Computed values

Task: estimate the r2SCAN result for amorphous Ti82La18 oxide (remark: a learned potential made the glass).
Answer: static dielectric constant 29.845